DFT results

| Crystal | System | Functional | Mean bond length from Ga to F [Å] | Mean bond length from Ga to hydroxide [Å] | Mean bond length from Ga to water [Å] | Number of hydrogen bonds donated to the outer waters | Number of hydrogen bonds accepted from the outer waters |
|---|---|---|---|---|---|---|---|
| [GaF3(OH)(H2O)2]- in aqueous media | octahedral coordination, spin singlet | B3LYP-D4/C-PCM with 12 explicit outer waters | 1.917 | 1.925 | 2.076 | 5 | 6 |